Simulation summary

TiAl(101) on OsO2(110) (rutile structure) | r²SCAN+rVV10 | interfacial distance 0.85 Å
zirconium silicon selenide (001)/Cu$_{2}$CdSnTe$_{4}$ (103) interface | r²SCAN+rVV10 | shortest interatomic distance across the interface 2.41 Å | interface dipole Δ 0.13 eV